{"formula": "NbTaBiAlO₈", "sg": "P2", "xc": "mBJ", "hole mass (harmonic mean over directions) [m_e]": 1.140, "median energy of the optical transitions [eV]": 7.782}
{"formula": "SnMg₄TeSe₄", "sg": "Cm", "xc": "PBEsol", "remark": "doubtful", "hole mass (harmonic mean over directions) [m_e]": 0.948}